Simulation summary

r2SCAN+rVV10 run on rhombohedral CuCdScO3 in R3m, no. 160 finished: cell volume per atom = 13.0 Å3/atom
r2SCAN+rVV10 run on HgAl2SiAs4 in I-4 finished: cell volume per atom = 23.2 Å3/atom
DFT-r2SCAN run on trigonal Sc2Mg7N in P-3m1, no. 164 finished: cell volume per atom = 20.8 Å3/atom
DFT-r2SCAN run on trigonal Na3Ca3Mg3Sb2PTe3 in P31m, no. 157 finished: cell volume per atom = 28.6 Å3/atom
DFT-HSE06 run on RbSnGeSbTe in P42 finished: cell volume per atom = 36.1 Å3/atom
r2SCANh run on Ge3Te2Se in P3m1 finished: cell volume per atom = 26.8 Å3/atom
r2SCAN+D4 run on orthorhombic La2HPO2 in Cmcm, no. 63 finished: cell volume per atom = 17.7 Å3/atom
DFT-r2SCAN run on rhombohedral NaMgScTeSe2 in R-3m, no. 166 finished: cell volume per atom = 26.0 Å3/atom